[ωB97M-V/SMD//B3LYP-D4 with 12 explicit outer waters] acid dissociation [Au(C6H5N3)(H2O)]⁺ ⇌ [Au(C6H4N3)(H2O)] + H⁺ in water, ligand, in any protonation state: benzotriazole (remark: this method missed its lab check; the method's mean absolute error on like measurements is 1.6 log units): acid ionization constant (pK_a) at 25 °C = 3.3, standard free energy of reaction (ΔG°_r, 25 °C) = 18.9 kJ mol⁻¹
[HSE06 on r2SCAN geometries] a-In–Ga–Zn–O with cation ratio In:Ga:Zn = 2:1:2, In atom (bonded to 6 O at 2.07 to 2.28 Å), pristine, quenched model 7 (remark: such values missed their lab check, which had only other elements; a learned potential made the glass): nuclear quadrupole interaction constant C_Q(¹¹⁵In) = -180 MHz
[PBEsol ΔSCF on r2SCAN geometries] cubic Y2O3 (space group Ia-3, no. 206), vacancy-aluminum pair (VO–AlY), charge +2, on the Y site with 6 O at 2.25 to 2.33 Å, atom: O with 1 Al at 1.85 Å and 3 Y at 2.30 to 2.62 Å, 1.9 Å from the defect (remark: such values missed their lab check): ΔBE(O 1s) vs. defect-free bulk = 1.03 eV
[rev-vdW-DF2] clean a-InGaZnO4, band of the rock of CH3 bonded to Al (the higher in wavenumber of 2 such; one mode per cell) at the reacting site after the step AlMe2* → AlMe* + Me* (earlier: AlMe3 monomer dissociates at its bond to Me), cell area 1.2 nm² (remark: not checked against measurements; one small patch, and a learned potential made the glass; the product may have lower forms): surface-normal component of the infrared intensity per cell = 0.9 km/mol
[r2SCAN ΔSCF on r2SCAN+rVV10 geometries] hydroxylated α-Al2O3 (0001) facet with bridge-bonded OH at a surface concentration of 15.3/nm², C atom (in C4H10O2Si; bonded to 2 H, O and C; one of 2 alike) of the adsorbed product of the step O-H* + O-Si(OEt)3* → (O)2Si(OEt)2* + EtOH (earlier: Si(OEt)4 binds at O-H and loses OEt as EtOH), θ = 0.73 nm⁻² (remark: its lab check passed, but had no case like this; the product may have lower forms): C 1s BE (vs. E_vac of the adsorbate-free surface, one-point calibration to experiment) = 291.14 eV
[PBEsol + Kubo-Greenwood] Al (space group Fm-3m), randomly placed Mo atoms on Al sites, 12.0 per 100 lattice sites, atoms at rest, averaged over directions: residual electrical resistivity = 97.3 micro-ohm cm, concentration-normalised residual resistivity of the defects = 8.1 μΩ cm per % of sites
[transition-state theory on rev-vdW-DF2//r2SCAN+rVV10] 4H-SiC(000-1) slab whose top-layer C atoms are each capped with a single H, etch step (*Si)3CH + CF3(g) → (*Si)3C• + CHF3(g) (CF3• taking H), 0.98 nm² surface cell (remark: r2SCAN+rVV10 missed its lab check on barriers; on the hexagonally stacked one of this polytype's two terraces; semilocal DFT tends to lower or remove radicals' barriers): log₁₀[r(1 Torr, 250 °C)/s⁻¹] for reaction from the gas phase (r per free site) = 4.5, log₁₀[r(1 Torr, 600 °C)/s⁻¹] for reaction from the gas phase (r per free site) = 3.9
[harmonic transition-state theory on optB88-vdW//rev-vdW-DF2] CH3CH2OH(ads) → CH2CH2OH(ads) + H(ads) on Mo(110) at a PhEt precoverage of 1.7 nm⁻², 1.75 nm² cell, PhEt: ethylbenzene (remark: the same calculation in rev-vdW-DF2 missed its lab check on clean surfaces' barriers; the search may have missed a lower arrangement of the layer): decadic logarithm of the forward rate coefficient in s⁻¹ at 200 °C = 4.9, decadic logarithm of the forward rate coefficient in s⁻¹ at 300 °C = 6.1, decadic logarithm of the forward rate coefficient in s⁻¹ at 400 °C = 6.9, log₁₀(k_−1/s⁻¹), reverse step, per site with θ = 1 for each reacting adsorbate, T = 300 °C = 2.5
[PBEsol at r2SCAN's lattice] ZB GaAs, vacancy-beryllium pair (VGa–BeGa), charge -1, Cs symmetry, local vibrational mode: the highest of 3 (remark: the ground state's spin is unsure): vibrational wavenumber in the harmonic approximation using a cell with 64 sites and a single k point = 449 cm⁻¹
[DD-RSH-CAM] ordered Ga0.5Al0.5Sb (space group P-4m2, no. 115), rhodium-for-aluminum substitution (RhAl), chemically ordered alloy (remark: a charge may not be stable): q_min (lowest stable charge state) = -2 e
[HSE06 on r2SCAN geometries] amorphous oxide of In and Zn in the atomic ratio 5:1, In atom (bonded to 5 O; to 6 O without the defect; 2.44 Å from the defect) at an O vacancy (charge 0; the missing O was bonded to 3 In; nearest metals In at 2.3 Å, In at 2.3 Å, In at 2.4 Å, In at 2.8 Å and In at 3.2 Å) (remark: such values missed their lab check, which had only other elements; a learned potential made the glass): nuclear quadrupole interaction constant C_Q(¹¹⁵In) = 249 MHz
[HSE06 ΔSCF on r2SCAN+rVV10 geometries] (0001) surface of β-Si3N4 with NH2 and NH coverages of 6.0 and 6.0 nm⁻², O atom (in C5CrO5; bonded to C; 5.1 Å above the adsorbate-free surface's top heavy atom) of the adsorbed product of the step Cr(CO)6 → Cr(CO)5* + CO, θ = 0.67 nm⁻² (remark: not checked against measurements; the product may have lower forms): EB(O 1s) − EB(O 1s, O bonded to C in Cr(CO)6 gas) = -3.09 eV